First-principles data

With GGA-PBE, we obtain for CoNi₂Si₆ [P3̄m1, No. 164] (-0.75% (0001) biaxial strain) a cell parameter a of 3.792 Å, a c-axis length of 9.373 Å, a crystallographic density Dx of 4.907 g/cc, an average nearest-neighbour interatomic distance of 2.307 Å, a shortest bond length from Co to its first coordination sphere of 2.287 Å and a d_max from Co to its first coordination shell of 2.311 Å. With GGA-PBE, we obtain for InAlO₃ [R3c, No. 161] a bulk modulus of 168 GPa.